We ran HISS on a missing oxygen atom in wurtzite beryllium monoxide (P6_3mc) (net spin moment: 0 μB for charge -2, 1 μB for charge -3) (remark: a lower electronic state was found; one charge is never the lowest (negative U); such values missed their lab check) and found that its vertical defect-to-conduction-band transition energy, initial charge -3 is 3.53 eV and its vertical photoluminescence energy for hole capture at charge -3 is 7.31 eV.

We ran HISS on carbon incorporated on the oxygen sublattice next to a missing oxygen atom in β-gallium sesquioxide (C2/m) (at O sites with 3 Ga neighbors (average 1.91 Å) and 4 Ga neighbors (average 2.01 Å), spin moment 0 μB in the 0 charge state and 1 μB in the -1 charge state) (remark: one charge is never the lowest (negative U); such values missed their lab check) and found that its vertical defect-to-conduction-band transition energy, initial charge -1 is 2.67 eV.

We ran DD-r2SCAN on tin incorporated on the lanthanum sublattice in hexagonal lanthanum sesquioxide (total magnetic moment 0 μB for q = +1 and 1 μB for q = 0, metastable configuration at q = 0) (remark: one charge is never the lowest (negative U); such values missed their lab check) and found that its vertical defect-to-conduction-band transition energy, initial charge 0 is 4.34 eV.

When silicon incorporated on the hafnium sublattice next to a missing oxygen atom in m-hafnium(IV) oxide (O site in a shell of 3 Hf, mean radius 2.08 Å, charge states 0 and -1 with net moments of 0 μB and 1 μB respectively) is calculated with DD-r2SCAN (remark: such values missed their lab check), the vertical defect-to-conduction-band transition energy, initial charge -1 is 2.83 eV.

We ran DFT-r2SCAN on the vacancy next to an oxygen interstitial defect in germanium (net spin moment: 1 μB for charge -1, 0 μB for charge -2) (remark: such energies were too low in their lab check) and found that its vertical defect-to-conduction-band transition energy, initial charge -2 is 0.13 eV and its vertical photoluminescence energy for hole capture at charge -2 is 0.32 eV.

We ran HISS on F on O's site next to a vacancy of In in bixbyite In2O3 (Ia-3) (on the In site with 6 O neighbours at a mean 2.19 Å, net spin 1 μB at charge -1 and 0 μB at charge -2) (remark: one charge is never the lowest (negative U); such values missed their lab check) and found that its vertical defect-to-conduction-band transition energy, initial charge -2 is 2.65 eV.

When carbon on the silicon site next to fluorine incorporated on the carbon sublattice in 4H-carborundum (P6_3mc) (at the h site of Si and the k site of C, spin moment 1 μB in charge state 0 and 0 μB in charge state -1) is calculated with DFT-r2SCAN (remark: such energies were too low in their lab check), the vertical defect-to-conduction-band transition energy, initial charge -1 is 0.71 eV and the vertical photoluminescence energy for hole capture at charge -1 is 1.90 eV.

We ran DFT-HSE06 on carbon on a lattice site next to antimony on a lattice site in elemental silicon (net spin moment: 0 μB for charge +1, 1 μB for charge 0) (remark: the pair isn't bound at some charges; such energies were too low in their lab check) and found that its vertical defect-to-conduction-band transition energy, initial charge 0 is 0.60 eV and its vertical photoluminescence energy for hole capture at charge 0 is 0.54 eV.

When Hf on Y's site in cubic Y2O3 (Ia-3) (on the Y site with 6 O neighbours at a mean 2.28 Å, net spin 0 μB at charge +1 and 1 μB at charge 0, in a metastable form at charge +1) is calculated with HISS (remark: such values missed their lab check), the vertical defect-to-conduction-band transition energy, initial charge 0 is 1.97 eV.

When a vacancy of O in rutile SnO2 (P42/mnm) (net spin 1 μB at charge +1 and 0 μB at charge 0) is calculated with HISS (remark: such values missed their lab check), the vertical defect-to-conduction-band transition energy, initial charge 0 is 1.89 eV and the vertical photoluminescence energy for hole capture at charge 0 is 2.16 eV.

When oxygen on the nitrogen site in sinoite (disilicon dinitride oxide) (total magnetic moment 0 μB for q = -1 and 1 μB for q = -2, metastable configuration at q = -2) is calculated with DFT-HSE06 (remark: one charge is never the lowest (negative U); one charge would lose its carrier to a band; such energies were too low in their lab check), the vertical defect-to-conduction-band transition energy, initial charge -2 is 1.84 eV and the vertical photoluminescence energy for hole capture at charge -2 is 4.76 eV.

When yttrium incorporated on the calcium sublattice in fluorite calcium difluoride (total magnetic moment 1 μB for q = 0 and 0 μB for q = -1, metastable configuration at q = 0) is calculated with HISS (remark: one charge is never the lowest (negative U); such values missed their lab check), the vertical defect-to-conduction-band transition energy, initial charge -1 is 2.64 eV and the vertical photoluminescence energy for hole capture at charge -1 is 7.95 eV.